Calculations on VGaF6 [R-3] with DFT (PBEsol) yield a softest optical mode frequency at q = 0 (negative if unstable) of 120.7 1/cm. Calculations on Y3Co2Ga intermetallic [P4/mmm] with DFT (PBEsol) yield a softest optical mode frequency at q = 0 (negative if unstable) of 66.18 1/cm. Calculations on LaBiSc2O6 (lanthanum bismuth scandium oxide) [R3] with r2SCAN meta-GGA yield a softest optical mode frequency at q = 0 (negative if unstable) of 82.38 1/cm. Calculations on TaSiP [P4/nmm] with DFT (PBEsol) yield a softest optical mode frequency at q = 0 (negative if unstable) of 96.38 1/cm. Calculations on La3CoSn intermetallic [Pm-3m] with HSE06 hybrid DFT yield a softest optical mode frequency at q = 0 (negative if unstable) of 68.20 1/cm. With DFT (PBEsol), we obtain for Ba4N2HI [R-3m] a softest optical mode frequency at q = 0 (negative if unstable) of 21.48 1/cm. With rev-vdW-DF2, we obtain for AuAlS2 [R-3m] a softest optical mode frequency at q = 0 (negative if unstable) of 86.11 1/cm, a Tr(κ_L)/3 at 300 K of 16.04 W/m-K, a phonon thermal conductivity perpendicular to the c-axis at 300 K of 13.27 W/m-K, a κ_L along the c axis at 300 K of 21.60 W/m-K and an average lattice thermal conductivity of the isotopically pure crystal at 300 K of 16.10 W/m-K. Calculations on ZrAuIn intermetallic [P63mc] with r2SCAN meta-GGA yield a softest optical mode frequency at q = 0 (negative if unstable) of 65.04 1/cm. Calculations on In2Se (indium selenide) [R-3m] (using the In2S cell parameters) with PET-MAD-S 1.6 (machine-learned potential) yield a softest optical mode frequency at q = 0 (negative if unstable) of 51.76 1/cm. Calculations on Ca2Zn3CdSe2Te4 [C2] with DFT (PBEsol) yield a softest optical mode frequency at q = 0 (negative if unstable) of 28.41 1/cm. With DFT (PBEsol), we obtain for MnGaF6 [R-3] a softest optical mode frequency at q = 0 (negative if unstable) of -160.9 1/cm. Calculations on Ga3BN2P2 [P3m1] with r2SCAN meta-GGA yield a softest optical mode frequency at q = 0 (negative if unstable) of 75.33 1/cm. With PET-MAD-S 1.6 (machine-learned potential), we obtain for ZnMoO4 (zinc molybdenum oxide) [I41/a] a softest optical mode frequency at q = 0 (negative if unstable) of -42.23 1/cm. Calculations on GaAl4Sb3As2 [R3m] with SevenNet-0 (machine-learned potential) yield a softest optical mode frequency at q = 0 (negative if unstable) of 35.32 1/cm. With HSE06 hybrid DFT, we obtain for LaRuCoB2 (lanthanum ruthenium cobalt boride) [I-4m2] a softest optical mode frequency at q = 0 (negative if unstable) of 101.5 1/cm. With rVV10, we obtain for NbTaS3Te [P3m1] (using the NbVS3Te cell parameters) a softest optical mode frequency at q = 0 (negative if unstable) of 23.17 1/cm. With BEEF-vdW, we obtain for NiSc [Cmcm] a softest optical mode frequency at q = 0 (negative if unstable) of 138.0 1/cm. With DFT (PBEsol), we obtain for Ni2AuGa intermetallic [P4/mmm] (biaxially strained by -1.2% in the (001) plane) a softest optical mode frequency at q = 0 (negative if unstable) of 99.11 1/cm. With r2SCAN meta-GGA, we obtain for RbCrSe2 (rubidium chromium selenide) [R3m] a softest optical mode frequency at q = 0 (negative if unstable) of 47.29 1/cm. Calculations on Li2CdGeSe2S2 [P1] with HSE06 hybrid DFT yield a softest optical mode frequency at q = 0 (negative if unstable) of 69.60 1/cm. With DFT (PBEsol), we obtain for TaNi5 intermetallic [C2/m] a softest optical mode frequency at q = 0 (negative if unstable) of 147.8 1/cm. Calculations on Hf2S2SeTe [P3m1] with rev-vdW-DF2 yield a softest optical mode frequency at q = 0 (negative if unstable) of 24.87 1/cm. Calculations on Ru2Si (ruthenium silicide) [Fm-3m] with HSE06 hybrid DFT yield a softest optical mode frequency at q = 0 (negative if unstable) of 159.4 1/cm. With HSE06+D3(BJ), we obtain for BiN2F5 [Immm] a softest optical mode frequency at q = 0 (negative if unstable) of 37.19 1/cm.